Calculated properties

## rhombohedral BaTiO$_{3}$, Cr$_\text{i}$
DFT (r2SCAN) results
Bader charge of the Cr atom (defect charge +6): 2.09 e
Bader charge of the Cr atom (defect charge +5): 1.98 e
Bader charge of the Cr atom (defect charge +4): 1.85 e
Bader charge of the Cr atom (defect charge +3): 1.66 e
Bader charge of the Cr atom (defect charge +2): 1.38 e

## AlMe3 adsorbed on 4H-SiC(000-1), with one H on each top C atom, molecular adsorption, coverage 1.02 nm⁻²
HSE06-D3//r2SCAN+rVV10 results
remark: not checked against measurements; counts from the monomer, though the vapour can be largely dimers
adsorption energy (negative if bound): -0.59 eV

## hcp Re
hybrid DFT (HSE06) results
remark: not checked against measurements; the lattice has imaginary phonons at 295 K in one or more functionals
ballistic conductance per area (across the (0001) plane): 1.48 ×10¹⁵ S/m²
ballistic conductance per area (across the (10-10) plane): 1.04 ×10¹⁵ S/m²
ballistic conductance per area (across the (11-20) plane): 1.04 ×10¹⁵ S/m²
ballistic conductance per area (across the (10-11) plane): 1.15 ×10¹⁵ S/m²
ballistic conductance per area (mean over all planes): 1.19 ×10¹⁵ S/m²

## Si$_{3}$N$_{4}$ (amorphous, 4.3 F and 4.3 NH per nm² of surface), reaction Ru(tmm)(CO)3 → RuC7H6O3* (in which the surface's Si-N bond parts; Ru(tmm)(CO)3 = tricarbonyl(trimethylenemethane)ruthenium), 1.16 nm² surface unit cell, gas-phase pressure of 10 Pa
transition-state theory on ωB97M-V//r2SCAN+rVV10 results
remark: r2SCAN+rVV10 missed its lab check on sticking probabilities; its edge-sharing tetrahedra may be unusually reactive; one patch of a glass that a learned potential made; the slab has a lower form; with estimated vibrations
log10 of the rate constant of the reaction from the adsorbed state in s⁻¹ (250 °C): -8.8